Computed values

formula  space group  case  functional  remark  result
aqueous-phase reaction of F⁻/NH₄⁺ with the low-k OSG model cluster Si(CH₃)₂(OH)–OSiH₃ that breaks the Si–O bond  -  3 additional explicit water molecules, 1 M preassociated etchant, associative pathway  ωB97M-V/C-PCM//B3LYP-D4  this method missed its lab check; the change with temperature is unreliable  log10 of the Eyring rate constant per bond (s⁻¹) at 80 °C and 1 M preassociated etchant 0.7
gaseous ZnCl2(PMe3)  -  name: dichloro(trimethylphosphine)zinc  G0W0@ωB97X-D3(BJ)//ωB97X-D3(BJ)  not checked against measurements  negative of the energy of occupied level 14 relative to vacuum, counted from the highest, degenerate levels grouped 23.3 eV; negative of the energy of occupied level 15 relative to vacuum, counted from the highest, degenerate levels grouped 23.7 eV; negative of the energy of occupied level 16 relative to vacuum, counted from the highest, degenerate levels grouped 25.5 eV
splitting of surface-bound CoCl₂ into adsorbed CoCl and one chlorine adatom on the silicon-terminated (111) face of CoSi₂ precovered with 5.4 cobalt atoms per square nanometer  -  1.12 nm² surface supercell  rev-vdW-DF2  -  cobalt-chlorine distance in the activated complex (bond being broken) 3.49 Å; imaginary frequency of the transition state (magnitude, rigid slab) 66 cm-1; net Bader charge on the adsorbate in the activated complex -0.66 e; ΔE_ZPE‡ for the forward reaction -0.01 eV
bulk solid LaCl₃  P63/m  etch reaction LaCl3(s) + 2 CH3OH(g) → LaCl(OCH3)2(g) + 2 HCl(g)  HSE06-D3(BJ)//r²SCAN+rVV10  only r2SCAN+rVV10 has a lab check's verdict  energy of the overall reaction per atom removed 4.75 eV
amorphous Ga-Zn-O with Ga:Zn = 5:1  -  Zn atom (with a share of the trapped electrons; neighbours O at 2.00, 2.08 and 2.18 Å; nearest metal Ga at 2.51 Å; 2.6 Å from the defect) at interstitial H (charge -1; as a hydroxyl; nearest metals Ga at 2.4 Å, Ga at 2.6 Å, Zn at 2.6 Å, Ga at 2.7 Å and Zn at 2.9 Å)  r2SCAN  a learned potential made the glass; metals trap two of the electrons; includes a lasting rearrangement of the glass  Δn_s in the atomic sphere relative to the same atom without the defect 0.07
*CH₂CHCCH → *CH₂CHCC + *H on the Si/Ti-terminated Ti₅Si₃(0001) facet  -  -  rev-vdW-DF2  not checked against measurements; the program warned about an electronic state  ΔE_rxn (species adsorbed separately) -0.42 eV
GaN  -  manganese–vacancy defect pair (Mn_Ga–V_N), charge +2, spin 3/2, about Cs symmetry, nucleus: Ga with 3 N at 1.89 to 1.90 Å, 3.48 Å from the atom with the most spin, mean of 2 alike  DD-PBE0 on HSE06 geometries  may be spin-contaminated  nuclear quadrupole coupling constant (NQCC) of gallium-69 82.5 MHz; local spin population from Voronoi analysis -0.143 electrons
(0001)-oriented AlN with three-quarters of a monolayer of fluorine atoms, referenced to the topmost aluminum layer  -  surface Al atom (bonded to F and 3 N; 1.7 Å below the adsorbate-free surface's top heavy atom) beside intact adsorbed EtSH, adsorption density 1.00 nm⁻²  HSE06 ΔSCF on r²SCAN+rVV10 geometries  its lab check passed, but had no case like this; the slab has an unscreened polarization field; the slab's own field lowers the top's lines by roughly 0.55 eV against the substrate's; a bond of the surface opens  Al 2p3/2 chemical shift referenced to the substrate's own Al 2p3/2 line -0.40 eV